Q: What does HISS give for C4H14Cl2CoN2O6 (#14)?
A: The theoretical bandgap is 6.3 eV.

Task: estimate the MN12-SX result for rocksaline WMgN2 (+2% (0001) biaxial strain, out-of-plane dimension fixed).
Answer: theoretical bandgap 1.3 eV